{"compound": "amorphous InGaZnO4 of low density (5.53 g/cm³)", "system": "O atom (bonded to 1 In, 1 Ga and 1 Zn; 2.68 Å from the defect) at an O vacancy (charge +2; the missing O was bonded to 1 In, 2 Ga and 1 Zn; nearest metals Ga at 2.1 Å, Ga at 2.2 Å, In at 2.5 Å, Zn at 2.8 Å and Ga at 3.7 Å)", "method": "r²SCAN", "remark": "not checked against measurements; a learned potential made the glass; without the cell's charged background, about 0.2 eV higher per unit of positive charge; with the core hole its sign may differ", "initial-state O 1s binding energy relative to the average for oxygen in the defect-free film [eV]": -0.02, "initial-state O 1s core-level binding energy shift relative to the same atom in the defect-free structure [eV]": 0.10}
{"compound": "amorphous indium-zinc oxide (1:3 In:Zn)", "system": "O atom (bonded to 4 Zn; 3.09 Å from the defect) at an O vacancy holding one H (charge +1; as H on metal; the missing O was bonded to 2 In and 1 Zn; nearest metals Zn at 1.8 Å, In at 2.1 Å, Zn at 2.7 Å, In at 2.7 Å and Zn at 2.9 Å)", "method": "r²SCAN", "remark": "not checked against measurements; a learned potential made the glass; includes a lasting rearrangement of the glass; without the cell's charged background, about 0.2 eV higher per unit of positive charge; with the core hole its sign may differ", "initial-state O 1s binding energy relative to the average for oxygen in the defect-free film [eV]": 0.27, "initial-state O 1s core-level binding energy shift relative to the same atom in the defect-free structure [eV]": 0.16}
{"compound": "amorphous indium-zinc oxide (2:1 In:Zn)", "system": "O atom (bonded to 3 In and 1 Zn; 3.47 Å from the defect) at an O vacancy holding two H (charge +2; as one H on metal and a hydroxyl; the missing O was bonded to 2 In and 2 Zn; nearest metals In at 2.0 Å, Zn at 2.1 Å, In at 2.7 Å, Zn at 3.3 Å and Zn at 3.4 Å)", "method": "r²SCAN", "remark": "not checked against measurements; a learned potential made the glass; without the cell's charged background, about 0.2 eV higher per unit of positive charge; with the core hole its sign may differ", "initial-state O 1s binding energy relative to the average for oxygen in the defect-free film [eV]": -0.25, "initial-state O 1s core-level binding energy shift relative to the same atom in the defect-free structure [eV]": 0.10}
{"compound": "amorphous indium gallium zinc oxide with an atomic ratio of In:Ga:Zn = 1:1:2", "system": "O atom (neighbours Ga at 1.87 Å (which has 4 O), Zn at 2.01 Å (4 O), Ga at 2.15 Å (5 O), In at 2.22 Å (5 O)), defect-free, quenched sample 3", "method": "r²SCAN", "remark": "not checked against measurements; a learned potential made the glass", "initial-state O 1s binding energy relative to the average for oxygen in the defect-free film [eV]": 0.39}
{"compound": "amorphous Ga₂O₃ (a-Ga₂O₃)", "system": "O atom (bonded to 3 Ga; 3.32 Å from the defect) at an O vacancy (charge 0; the missing O was bonded to 3 Ga; nearest metals Ga at 1.4 Å, Ga at 1.5 Å, Ga at 2.3 Å, Ga at 3.2 Å and Ga at 3.6 Å)", "method": "r²SCAN", "remark": "not checked against measurements; a learned potential made the glass; with the core hole its sign may differ", "initial-state O 1s binding energy relative to the average for oxygen in the defect-free film [eV]": -0.17, "initial-state O 1s core-level binding energy shift relative to the same atom in the defect-free structure [eV]": -0.24}
{"compound": "amorphous indium gallium zinc oxide with an atomic ratio of In:Ga:Zn = 4:2:3", "system": "O atom (bonded to 1 Ga and 2 Zn; 3.68 Å from the defect) at an O vacancy (charge +2; the missing O was bonded to 2 In, 1 Ga and 1 Zn; nearest metals Ga at 2.1 Å, In at 2.4 Å, In at 2.5 Å, Zn at 2.7 Å and In at 3.0 Å)", "method": "r²SCAN", "remark": "not checked against measurements; a learned potential made the glass; without the cell's charged background, about 0.2 eV higher per unit of positive charge; with the core hole its sign may differ", "initial-state O 1s binding energy relative to the average for oxygen in the defect-free film [eV]": -0.09, "initial-state O 1s core-level binding energy shift relative to the same atom in the defect-free structure [eV]": 0.30}
{"compound": "amorphous In-Ga oxide (In:Ga = 3:1)", "system": "O atom (neighbours Ga at 1.80 Å (which has 4 O), Ga at 1.90 Å (5 O), In at 2.04 Å (5 O); 3.96 Å from the defect) at interstitial H (charge -1; as H on metal; nearest metals Ga at 1.7 Å, In at 1.7 Å, Ga at 2.6 Å, In at 2.9 Å and In at 3.4 Å)", "method": "r²SCAN", "remark": "not checked against measurements; a learned potential made the glass; usually not the lowest form at this charge; includes a lasting rearrangement of the glass; without the cell's charged background, about 0.2 eV higher per unit of positive charge; with the core hole its sign may differ", "initial-state O 1s binding energy relative to the average for oxygen in the defect-free film [eV]": -0.34, "initial-state O 1s core-level binding energy shift relative to the same atom in the defect-free structure [eV]": -0.70}
{"compound": "amorphous indium gallium zinc oxide with an atomic ratio of In:Ga:Zn = 1:3:2", "system": "O atom (neighbours Ga at 1.87 Å (which has 4 O), Ga at 1.89 Å (6 O), In at 2.11 Å (5 O); 2.99 Å from the defect) at an O vacancy holding one H (charge -1; as H on metal; the missing O was bonded to 2 Ga and 1 Zn; nearest metals Zn at 1.9 Å, Ga at 2.0 Å, Ga at 2.7 Å, Ga at 3.2 Å and In at 3.4 Å)", "method": "r²SCAN", "remark": "not checked against measurements; a learned potential made the glass; metals trap two of the electrons, and in HSE06 such forms are almost never as stable as charge +1; without the cell's charged background, about 0.2 eV higher per unit of positive charge; with the core hole its sign may differ", "initial-state O 1s binding energy relative to the average for oxygen in the defect-free film [eV]": -0.26, "initial-state O 1s core-level binding energy shift relative to the same atom in the defect-free structure [eV]": -0.41}